- F|Ge2|CH3 at −2.5% strain with 22×10¹² holes per cm²: VASP (PBE, rigid bands) Stark shift of the gap 15 meV, capacitance-equivalent thickness 1.80 nm